## HfSeS (C2/m)
LDA (VWN) results
remark: doubtful: it includes the strain energy of another functional's geometry
ΔE_mix vs. P-3m1 HfS2 and P-3m1 HfSe2: -0.725 meV per atom

## Hf4SeS7 (P3m1)
DFT (LDA) results
remark: doubtful: it includes the strain energy of another functional's geometry
ΔE_mix vs. P-3m1 HfS2 and P-3m1 HfSe2: 1.447 meV per atom